LAK with a full core hole on r2SCAN geometries predicts that an O atom (neighbours Zn at 1.86 Å (which has 3 O), Ga at 1.87 Å (4 O), Ga at 1.91 Å (4 O); 2.46 Å from the defect) at an O vacancy (charge 0; the missing O was bonded to 2 Ga and 2 Zn; nearest metals Ga at 1.4 Å, Zn at 1.6 Å, Zn at 2.3 Å, Ga at 2.4 Å and Zn at 3.5 Å) in amorphous InGaZnO4 (smeared by 1 eV, energy axis anchored to the peak position measured for ZnO) (remark: not checked against measurements; a learned potential made the glass) has an oxygen K-edge photoabsorption cross section at peak 1 of 4 of 1.19 Mb, an O K-edge absorption cross section at the 2nd of 4 peaks of 1.03 Mb, a photoabsorption cross-section σ at the 3rd of 4 O K-edge peaks of 0.62 Mb and an O K-edge NEXAFS peak height (absolute cross section, 4th of 4 peaks) of 0.43 Mb.